Computed values

Within hybrid DFT (HSE06), HgFe2Br8 [C2/m] is found to have a calculated direct band gap of 2.50 eV and a calculated band gap with SOC of 2.32 eV.
Zr3Al [Pm-3n] was studied in DFT (r2SCAN), where its ⟨q_Bader⟩(Zr) equals 0.47 e and its ⟨q_Bader⟩(Al) equals -1.42 e.